Calculated properties

Compound, Symmetry, Case, Functional, Remark, Result
L12 Sn3La, "Pm-3m, no. 221", (221) surface, r²SCAN, -, surface energy 0.59 J/m2
Hf3InN, Pm-3m, -, r²SCAN+rVV10, -, volume per atom 17.5 Å³/atom
CaCdO2, P4/mmm, -, "HSE06 with spin-orbit coupling where it matters, over all directions", -, electron effective mass 0.23 m₀
nickel gallium arsenide Ni2GaAs, "P21/c, no. 14", -, r²SCAN, -, modulus of rigidity 63 GPa; modulus of elasticity in tension 165 GPa
Mn14FeGa intermetallic, "Cmmm, no. 65", -, r²SCAN, -, volume per atom 14.3 Å³/atom
BaPd3Cu2 intermetallic, "P6/mmm, no. 191", "neutral Ba vacancy (V_{Ba}), Ba-rich", PBEsol, -, formation enthalpy 4.41 eV
AlVO3, R-3, (01-12) surface, "learned potential, on a structure that it relaxed and DFT didn't", -, "E_ads of OH (MLIP energy and geometry, no DFT relaxation) -0.49 eV"
cobalt manganese titanium sulfide CoMn2Ti2S8, "C2/m, no. 12", -, HSE06, -, computed VBM–CBM gap 0.00 eV
tantalum selenide Ta5Se2, "I4/mmm, no. 139", -, rev-vdW-DF2, -, sliding barrier ΔE_slide 7.70 meV/Å^2; sliding energy barrier (higher value if there are two interlayer gaps) 7.70 meV/Å^2
Sr2BN2I, "P21/m, no. 11", -, "an optimally tuned hybrid (PBE-based, with a spin-orbit correction)", -, excess of the minimum direct energy gap over Eg as predicted by the optimally tuned hybrid 0.14 eV
GaInAsP, "R3m, no. 160", -, r²SCAN, -, formation energy -0.37 eV/atom
RhNi15Si8O32, "P-1, no. 2", -, HSE06, the magnetic order is undecided, largest local moment 1.72 Bohr magnetons; magnetization 0.02 T; energetic preference for ferromagnetism over the lowest-lying alternative ordering -1 meV per magnetic atom
palladium antimonide Pd15Sb, "P4/mmm, no. 123", -, r²SCAN, -, bulk modulus B0 179 GPa
BaCa2As2O8, "R-3, no. 148", -, r²SCAN+rVV10, -, volume per atom 13.3 Å³/atom
Na2SiTeO6, "R3, no. 146", -, HSE06, -, computed VBM–CBM gap 5.26 eV
actinium manganese oxide AcMnO3, "Pm-3m, no. 221", -, r²SCAN+rVV10, -, net magnetic moment μ 0.80 μB/atom